{"compound": "Sb diffusion along the Σ5 (210)[001] symmetric tilt grain boundary in fcc Ir", "method": "DFT-PBEsol", "remark": "the same calculation in r2SCAN missed its lab check", "E_seg relative to the most stable bulk Ir site (negative = bound) [eV]": -1.26}
{"compound": "S diffusion along the coincidence interface of Ir(111) with O-terminated α-quartz SiO2(0001)", "system": "matched at 13:4 surface cells, rotated by 13.9°, SiO2 strained by -0.4% and -0.4%", "method": "DFT (r2SCAN)", "remark": "this method missed its lab check; an idealized interface", "E_seg relative to the most stable bulk Ir site (negative = bound) [eV]": -3.03}